Computed values

interstitial-type O defect near the boundary of non-crystalline HfO2 on non-crystalline Al2O3, at a depth of 1.8 Å in amorphous HfO2 from interface 1, bonded to 2 Al + 1 O for q = +2 and to 4 Al for q = -2
functional: HISS
remark: one site in one model; the defect moves or rebonds away from this site; its depth differs with its charge; the same calculation in HSE06 missed its lab check
effective U for charge state +1: -0.42 eV

gas-phase protolysis Rh(EtCp)(chd) + HCOOH → Rh(HCOO)(chd) + EtCpH, EtCpH: 1-ethylcyclopentadiene, chd: 1,3-cyclohexadiene
functional: transition-state theory with Eckart tunneling on ωB97M-V//ωB97X-D3(BJ)
remark: this method missed its lab check on rates
log10 of the bimolecular rate constant in cm³/(molecule·s) at 100 °C (high-pressure limit): -31.2
log10 of the bimolecular rate constant in cm³/(molecule·s) at 200 °C (high-pressure limit): -27.8
log10 of the bimolecular rate constant in cm³/(molecule·s) at 300 °C (high-pressure limit): -25.6
log10 of the bimolecular rate constant in cm³/(molecule·s) at 400 °C (high-pressure limit): -24.0

a Si vacancy near the interface of Al2O3 on Si(001), 1.8 Å into the Si from interface 2, the lower (001) face of Si against Al2O3, at a site bonded to 4 Si
functional: HISS
remark: one site in one model; a nearby site is lower; a lower state of another sort isn't counted; the defect moves or rebonds away from this site; includes a wider rearrangement of the stack; the carrier is trapped on other atoms nearby; the same calculation in HSE06 missed its lab check
ε(0/-1) − E_VBM, Si: 1.30 eV

Cu substituting for Mo at the coincidence interface of tetragonal MoSi2(110) with bcc Ta(110), one solute atom per 1.06 nm², matched at 3:7 surface cells, rotated by 24.7°, Ta strained by 1.4% and -3.1%
functional: DFT-r2SCAN
remark: this method missed its lab check; an idealized interface, with no sites tried inside the Ta; the conductor would break within itself first
Rice-Wang embrittlement energy per solute atom, signed negative for embrittlers and positive for cohesion enhancers, solute ending up on the MoSi2 fracture surface: -1.37 eV
change in ideal work of separation per unit area on solute segregation, solute remaining on the MoSi2 surface: -0.21 J/m²

amorphous ternary oxide containing indium and zinc in a mole ratio of 1 to 2, O atom (bonded to 3 In and 1 Zn; 2.92 Å from the defect) at an O vacancy holding one H (charge -1; as H on metal; the missing O was bonded to 2 In and 2 Zn; nearest metals Zn at 1.9 Å, In at 1.9 Å, Zn at 2.4 Å, In at 2.6 Å and Zn at 3.0 Å)
functional: DFT-r2SCAN
remark: such values missed their lab check; a learned potential made the glass; it may ionize in a larger cell; metals trap two of the electrons, and in HSE06 such forms are almost never as stable as charge +1; the sign means little, as η is near 1
¹⁷O NMR quadrupolar coupling parameter C_Q: 1.61 MHz
quadrupolar asymmetry parameter ηQ: 0.96

zinc-blende cadmium sulfide, Pd interstitial
functional: DFT-HSE06
remark: a lower state may be missing; this method missed its lab check on levels
zero-phonon energy for electron capture at a centre of charge +1: 1.17 eV
Franck–Condon relaxation energy on electron trapping by the +1 charge state: 0.42 eV
mean phonon energy of the q → q − 1 electron-capture transition with q = +1: 27 meV
lower-bound Huang-Rhys factor for capture of an electron by the defect with charge +1: 15.3
classical barrier for nonradiative electron capture in the +1 charge state: 0.34 eV
peak emission energy Eem for electron capture at charge +1 (if radiative): 0.75 eV

diffusion of the pair of substitutional B and a vacancy on Si sites in bulk NiSi2
functional: DFT-r2SCAN
remark: this method missed its lab check
migration energy: 1.55 eV

polar orthorhombic (Pca21) HfO2 with Ba on 6.25% of the cation sites and Ta on 12.5% of the cation sites, zero pressure, single Hf26Ta4Ba2O64 SQS realization, uniform (no nucleation or domain walls) switching via Pbcm with through-plane O displacement past the cations
functional: DFT-r2SCAN
remark: the same calculation in r2SCAN+rVV10 missed its lab check; real films switch at far lower fields
Ec (intrinsic, max. path slope, forward): 14.6 MV/cm
intrinsic Ec from the steepest slope of the path (backward): 18.3 MV/cm

*CH3F → *CH3 + *F on the Al/Ru-terminated RuAl(110) facet
functional: RPBE//rev-vdW-DF2
remark: the saddle is mainly another motion than the bond's breaking; further bonds break past the saddle; the reactant is unbound in this method, so this means little
activation barrier relative to the adsorbed reactant: 0.66 eV

an As vacancy with added NH near the interface of Al2O3 on cation-terminated In0.5Ga0.5As(001), 2.0 Å into the In0.5Ga0.5As from interface 1, the upper cation-terminated (001) face of In0.5Ga0.5As against Al2O3
functional: DFT-HSE06
remark: one site in one model
integrated spin density in charge state -1: 0.00 μ_B

zinc-blende-type Al0.67Sc0.33N alloyed with Zn and Ti at cation fractions of 8.33% and 8.33%, respectively, fully relaxed, single Al24Sc16Ti4Zn4N48 SQS
functional: DFT (LDA)
remark: not checked against measurements
total energy relative to the wurtzite structure: 104.4 meV per formula unit

Ru(CH2CHCHCH2)(PhEt) adsorbed on Ru(0001) precovered with 7.5 O per nm², 1.59 nm² cell, PhEt: ethylbenzene
functional: rev-vdW-DF2
remark: an adsorbate's ring lies on the surface, and has nearly left its metal; an adsorbed state may be short-lived
shortest Ru-Ru bond length at the adsorbate/surface interface: 2.49 Å
shortest H–Ru bond length between adsorbate and surface: 1.92 Å
shortest C–Ru bond length between adsorbate and surface: 2.19 Å
largest Ru-C bond length inside the adsorbate: 2.21 Å
max. C-C bond length (adsorbate): 1.54 Å
d(C–H) in the adsorbate: 1.15 Å

reduced-density amorphous InGaZnO4 (ρ = 5.24 g cm⁻³), O atom (neighbours Ga at 1.83 Å (which has 4 O), Zn at 1.88 Å (3 O), Zn at 1.90 Å (3 O); 3.28 Å from the defect) at an O vacancy (charge 0; the missing O was bonded to 1 In and 2 Zn; nearest metals In at 1.7 Å, Zn at 1.7 Å, Zn at 2.9 Å, Ga at 3.1 Å and Ga at 3.3 Å), broadening width 1 eV, energies corrected to reproduce the experimental peak in ZnO
functional: r2SCAN with half a core hole
remark: not checked against measurements; a learned potential made the glass
O K-edge σ_abs at peak 1 of 3: 1.17 Mb
O K-edge XANES peak height (absolute cross section, 2nd of 3 peaks): 1.24 Mb
σ_abs at the 3rd of 3 O K-edge peaks: 0.81 Mb

silicon (001) (clean, 2x1 reconstruction), band of the scissor of BH2 bonded to Si and Sn (one mode per cell) at the reacting site after the step BH3(g) → BH2* + H* (at the two atoms of one dimer (bare Si and bare Sn)), 2.4 nm² per periodic cell
functional: DFT-PBEsol
remark: not checked against measurements; the product may have lower forms; rough, from few k-points
IR intensity per cell summed over both in-plane directions: 16 km/mol

bare Mo(110), Si atom (bonded to 3 H and N, and to 2 Mo of the surface) of intact adsorbed SiH3(NEt2), coverage 0.89 per nm²
functional: PBEsol ΔSCF on r2SCAN+rVV10 geometries
remark: not checked against measurements; at best metastable, as a reacted form is lower
core-level Si 2p3/2 binding-energy shift (relative to Si bonded to 3 H and N in gaseous SiH3(NEt2), after adding the adsorbate-free surface's work function): -1.45 eV

reaction Al(CH3)* → Al* + CH3* on Al/Rh-terminated RhAl(110) precovered with 5.9 Al(CH3) per nm², slab cell with a surface area of 1.01 nm²
functional: harmonic transition-state theory on rev-vdW-DF2
remark: this method missed its lab check on clean surfaces' barriers; the barrier may be too high, as the path starts above the reactants' lowest state; the saddle has no imaginary mode on a rigid slab
log₁₀ of the forward rate constant kf (s⁻¹) at 200 °C: -6.5
log₁₀ of the forward rate constant kf (s⁻¹) at 300 °C: -3.1
log₁₀ of the forward rate constant kf (s⁻¹) at 400 °C: -0.8

α-cristobalite SiO2(101) with 4.9 single silanols per nm², C atom (in CHFeO2; bonded to H and 2 O) of the adsorbed product of the step O-Fe(C5H5)* + HCOOH → O-Fe(O2CH)* + CpH (earlier: FeCp2 binds at O-H and loses Cp as CpH), coverage 0.61 per nm²
functional: HSE06 ΔSCF on r2SCAN+rVV10 geometries
remark: its lab check passed, but had no case like this; the product may have lower forms; less sure, as electrons probably drifted into a level that the hole pulls down
C 1s binding energy (referenced to the vacuum level of the adsorbate-free surface, calibrated to one measured line): 294.73 eV

bixbyite scandium oxide, Pt-on-Sc substitution, Wyckoff position 24d, coordinated by 6 O at an average distance of 2.12 Å
functional: DD-RSH-CAM
remark: spin-orbit coupling matters here, and is left out; less sure for a partly filled d or f shell; the carriers may be the host's own; a charge may not be stable; the host's gap may be too wide
E(3+/2+) - E_VBM: 0.82 eV
E_CBM - E(3+/2+): 6.46 eV

C-type yttrium oxide, pair made of an Y-site vacancy and the H interstitial, charge -1, spin 1/2, on the Y site with 6 O at a mean 2.28 Å, about C1 symmetry, nucleus: Y with 6 O at 2.19 to 2.31 Å, 2.29 Å from the atom with the most spin
functional: DFT-HSE06
remark: this charge is never the stable one
integrated spin magnetization in the atom's Voronoi volume: -0.010 electrons
spin-up minus spin-down s occupation in the atom's PAW sphere: -0.002 electrons
p-orbital spin population in the atom's PAW sphere: -0.007 electrons
d-orbital spin population in the atom's PAW sphere: -0.012 electrons

rock salt AlN with C on 4.17% of the anion sites and O on 4.17% of the anion sites, Al48C2N44O2 supercell, zero stress
functional: DFT-PBEsol
remark: the same calculation in r2SCAN+rVV10 missed its lab check
total energy relative to the wurtzite structure: 200.7 meV per formula unit

aqueous cleavage of the Si-Si bond of SiH(OSiH3)2-SiH3 (a cluster model of silicon's native oxide) by F⁻ with NH4⁺, 3 extra explicit H2O, [preassociated etchant] = 1 M, associative mechanism
functional: r2SCAN-D4/SMD//B3LYP-D4
remark: this method missed its lab check
ΔG of the product complex vs. separated reactants (25 °C): -86.0 kJ/mol

atomic N on Al–Co-terminated CoAl(110) in the presence of 4.4 preadsorbed N per nm², slab cell with a surface area of 0.91 nm²
functional: rev-vdW-DF2
remark: the program warned about an electronic state; the layer rearranges into a higher form than its reference, and a lower one may exist
shortest N–Co bond length between adsorbate and surface: 1.84 Å
shortest N–Al bond length between adsorbate and surface: 1.87 Å

anatase titanium dioxide in I4_1/amd, Mn-on-Ti substitution, charge -2, spin 5/2, about D2d symmetry, nucleus: O with 2 Ti at 1.83 to 1.91 Å and 1 Mn at 2.05 Å, 2.05 Å from the atom with the most spin, mean of 4 alike
functional: r2SCAN on HSE06 geometries
remark: in a test radical the isotropic part was over 25% off the all-electron value
¹⁷O isotropic hyperfine coupling constant: -9.64 MHz
¹⁷O dipolar hyperfine coupling T (A∥ = a_iso + 2T): -0.70 MHz

amorphous InGaZnO_x (In/Ga/Zn molar ratio 10/1/1), O atom (of those within 4 Å) whose 1s level changes most at an O vacancy (charge +2)
functional: r2SCAN with half a core hole
remark: such values missed their lab check; a learned potential made the glass; some sites aren't minima in HSE06; some sites include a lasting rearrangement of the glass
mean of 33 site-resolved O K-edge NEXAFS onsets (threshold of 0.25 Mb, spectra broadened by 1 eV and calibrated to the experimental peak of ZnO): 531.10 eV
O K-edge onset (σ = 0.25 Mb, 1 eV broadening, calibrated to expt. ZnO peak, min. of 33 sites): 530.19 eV
maximum O K-edge absorption onset over 33 sites (cross-section threshold 0.25 Mb, 1 eV broadening, calibrated to the measured ZnO peak): 532.00 eV
spread (1 s.d.) of the X-ray absorption onset at the oxygen K edge among 33 sites: 0.43 eV
O K-edge onset for O bonded to 2 In + 1 Ga + 1 Zn (σ = 0.25 Mb, 1 eV broadening, calibrated to expt. ZnO peak, avg. of 3 sites): 531.69 eV
⟨E_onset⟩ of the O K edge (mean of 6 sites coordinated to 3 In, σ_abs = 0.25 Mb, broadening 1 eV, aligned to exp. ZnO peak): 530.73 eV

amorphous ternary oxide containing gallium and zinc in a mole ratio of 2 to 1, O atom (neighbours Ga at 1.87 Å (which has 4 O), Ga at 1.93 Å (5 O), Zn at 1.94 Å (4 O); 2.36 Å from the defect) at interstitial H (charge -1; as H on metal; nearest metals Ga at 1.5 Å, Zn at 2.2 Å, Ga at 2.7 Å, Ga at 3.2 Å and Zn at 3.7 Å)
functional: r2SCAN ΔSCF
remark: not checked against measurements; a learned potential made the glass; usually not the lowest form at this charge; without the cell's charged background, about 0.2 eV higher per unit of positive charge
O 1s XPS binding energy shift vs. the mean over O atoms in the defect-free film: -0.50 eV

MoF5 adsorbed on the Cl-precovered (6.5 nm⁻²), Si-terminated (112) surface of tetragonal MoSi2, slab cell with a surface area of 1.24 nm²
functional: rev-vdW-DF2
remark: this method missed its lab check on clean surfaces; the surface itself rearranges; the layer rearranges into a higher form than its reference, and a lower one may exist; may include a further rebuilding of the surface
E_ads (negative if bound): -1.20 eV

bilayer of WSiGeN4 (N-Si-N-W-N-Ge-N from the bottom) in AbBcBbA CaAbAaC stacking, stacking notation starts at the bottom, capitals mark anions
functional: optB86b-vdW
remark: not checked against measurements
energy of the valence band top measured from the vacuum level above: -5.675 eV
conduction band minimum relative to the top vacuum level: -4.645 eV

pristine Pt(111), ordered monolayer of the amine C4H11N (R-NH2 → RNH2*, R = butyl)
functional: r2SCAN+rVV10 on rev-vdW-DF2 geometries
remark: this kind of calculation missed its lab check
surface coverage that minimizes the energy per molecule (out of 3.75, 4.28 and 5): 3.75 molecules/nm²

Mg/Mo co-doped tetragonal HfO2 (P42/nmc) with 6.25% Mg and 6.25% Mo on the cation sites, fully relaxed, single Hf28Mg2Mo2O64 SQS
functional: DFT (LDA)
remark: not checked against measurements; the tetragonal cell is distorted, and is tetragonal only on average
theoretical energy gap (counting any defect levels): 2.21 eV

(2×1)-reconstructed Ge(100) surface with one OH/H pair on every dimer and all OH on the same side of the row, etch step (*Ge)2(*GeH)Ge(OH) + H2O(g) → (*Ge)(*GeH)Ge(OH)2 + *GeH (H2O breaking the Ge-Ge back bond), at the Ge that loses its 2.45 Å bond, starting from O at 1.80 Å and Ge at 2.44, 2.45, 2.52 Å, 1.28 nm² surface cell
functional: RPBE//r2SCAN+rVV10
remark: r2SCAN+rVV10 missed its lab check on barriers
Ea (from the adsorbed state): 1.76 eV
barrier height relative to the separated reactants: 1.47 eV
reverse barrier height: 0.77 eV

carbon dangling bond (three silicon neighbors) with added oxygen near the interface between SiO2 and the polar faces of 4H-SiC, 4H-SiC(000-1) C-face/SiO2, interface no. 2, 1.0 Å on the semiconductor side
functional: DFT-HSE06
remark: one site in one model
integrated spin density in charge state 0: 1 μ_B
closest-neighbor bond length of the O atom, to C, charge state 0: 1.324 Å
q_IAO(O), charge state 0: -0.41 e
highest Hirshfeld atomic spin density, on O, q = 0: 0.55 μ_B

w-Zn0.67Mg0.33O with Li at 8.33% of the metal sites and charge-balancing vacancies at 4.17% of the O sites, zero stress, single Zn28Mg16Li4O46 SQS, homogeneous polarization switching via the nonpolar h-BN-like phase
functional: r2SCAN+rVV10
mean displacement of the anion sublattice relative to the cation sublattice: 1.128 Å
average effective charge carried by an anion during switching: -2.01 e